DFT results

NaYSSe (R3m); optB88-vdW (remark: doubtful: it includes the strain energy of another functional's geometry); formation energy -2.05 eV/atom
ordered Bi₄Se₀.₅S₂.₅ (C2/m, no. 12); r2SCAN+D3(BJ); formation energy -0.31 eV/atom
Sn₃Sb (I-42d, no. 122); rMS-RPBEl; formation energy 0.01 eV/atom
Rb₂InBiCl₆ (R3, no. 146); DFT (r2SCAN); formation energy -1.57 eV/atom
ZrTaSi (P-62m); DFT (LDA); formation energy -0.69 eV/atom
Ti₆NbAl₅ (Cmmm, no. 65); optPBE-vdW; formation energy -0.33 eV/atom
C₆H₆Te₆ (P2₁/c, no. 14); r2SCAN+SOC (remark: doubtful: it includes the strain energy of another functional's geometry); formation energy 0.29 eV/atom
Pd₈Zn₂Bi (C2/m, no. 12); BEEF-vdW (remark: doubtful: it includes the strain energy of another functional's geometry); formation energy -0.31 eV/atom
Ag₂AlBSe₄ (I-4, no. 82); DFT (PBEsol); formation energy -0.31 eV/atom
TiZrCoSi2 (C2/m); MS-PBEl (remark: doubtful: it includes the strain energy of another functional's geometry); formation energy -0.81 eV/atom
CoPt₄Cu₃ (I4/mmm, no. 139); DFT (r2SCAN); formation energy -0.16 eV/atom
VAg₂ (C2/m, no. 12); RPA@r2SCAN; formation energy 0.33 eV/atom